First-principles data

We ran r²SCANh on BaSrGeSe4 in Pm (remark: doubtful: it includes the strain energy of another functional's geometry) and found that its mixing energy relative to Ba2GeSe4 and Sr2GeSe4 in the P21/m structure is 8.885 meV per atom.